Calculated properties

diamond cubic Si [Fd-3m], Zn on Si's site next to interstitial Li, in its lowest form at each charge
functional: DFT (r2SCAN)
relaxation volume (charge -1, Fermi level at the valence band top): 6.6 Å³
relaxation volume (charge -1, Fermi level at the conduction band bottom): 9.4 Å³
slope of the formation energy with tensile biaxial strain in the (001) plane (charge -1, Fermi level at the valence band top): -51 meV/%
slope of the formation energy with tensile strain under uniaxial stress along [110] (charge -1, Fermi level at the valence band top, minimum over orientations): -28 meV/%
slope of the formation energy with tensile strain under uniaxial stress along [110] (charge -1, Fermi level at the valence band top, maximum over orientations): -19 meV/%

3C-SiC [F-43m], Co on Si's site, in its lowest form at each charge
functional: hybrid DFT (HSE06)
remark: the spin is unsure; not checked against measurements
relaxation volume (charge -1, Fermi level at the valence band top): 3.8 Å³
relaxation volume (charge -1, Fermi level at the conduction band bottom): 4.2 Å³
slope of the formation energy with tensile biaxial strain in the (001) plane (charge -1, Fermi level at the valence band top, minimum over orientations): -85 meV/%
slope of the formation energy with tensile biaxial strain in the (001) plane (charge -1, Fermi level at the valence band top, maximum over orientations): -48 meV/%
slope of the formation energy with tensile strain under uniaxial stress along [110] (charge -1, Fermi level at the valence band top, minimum over orientations): -45 meV/%
slope of the formation energy with tensile strain under uniaxial stress along [110] (charge -1, Fermi level at the valence band top, maximum over orientations): -26 meV/%

HfO2 [Pca21], interstitial O next to interstitial O, in its lowest form at each charge
functional: DD-r2SCAN
remark: not checked against measurements
relaxation volume (charge -2, Fermi level at the valence band top): 14.0 Å³
relaxation volume (charge -2, Fermi level at the conduction band bottom): 10.4 Å³
slope of the formation energy with tensile biaxial strain in the (001) plane (charge -2, Fermi level at the valence band top): -66 meV/%
slope of the formation energy with tensile strain under uniaxial stress along [100] (charge -2, Fermi level at the valence band top): 23 meV/%

2H-AlN, Mg(Al)–H(i) complex, lowest-energy configuration for each charge state
functional: DD-r2SCAN
remark: not checked against measurements
relaxation volume (charge 0): 6.6 Å³
slope of the formation energy with tensile biaxial strain in the (001) plane (charge 0): -136 meV/%
slope of the formation energy with tensile strain under uniaxial stress along [100] (charge 0, minimum over orientations): -72 meV/%
slope of the formation energy with tensile strain under uniaxial stress along [100] (charge 0, maximum over orientations): -37 meV/%

α-Al2O3, Pt(i), lowest-energy configuration for each charge state
functional: hybrid DFT (HSE06)
remark: not checked against measurements
relaxation volume (charge +1, Fermi level at the valence band top): 21.2 Å³
relaxation volume (charge +1, Fermi level at the conduction band bottom): 29.4 Å³